Ga-Zn-O in the amorphous phase (Ga:Zn at. ratio 1:5), Ga atom (bonded to 4 O; 3.61 Å from the defect) at an O vacancy (charge 0; the missing O was bonded to 4 Zn; nearest metals Zn at 1.5 Å, Zn at 1.7 Å, Zn at 2.4 Å, Zn at 2.9 Å and Zn at 3.0 Å) / r2SCAN meta-GGA (remark: such values missed their lab check; a learned potential made the glass; includes a lasting rearrangement of the glass) / ⁷¹Ga NMR quadrupolar coupling parameter C_Q: 12.7 MHz / η (EFG): 0.47
InGaZnO4 quenched into the amorphous state at 270 K ps⁻¹, Ga atom (bonded to 5 O; to 4 O without the defect; 3.85 Å from the defect) at an O vacancy with one H 3.0 Å away (charge -1; as H on metal; the missing O was bonded to 1 In, 1 Ga and 1 Zn; the metals nearest to the vacant site are Zn at 1.6 Å, In at 2.0 Å, Ga at 2.5 Å, Zn at 3.1 Å and Zn at 3.5 Å) / HSE06 on r²SCAN geometries (remark: such values missed their lab check; a learned potential made the glass; it may ionize in a larger cell; metals trap two of the electrons, and in HSE06 such forms are almost never as stable as charge +1; includes a lasting rearrangement of the glass; the sign means little, as η is near 1) / ⁷¹Ga NMR quadrupolar coupling parameter C_Q: -17.2 MHz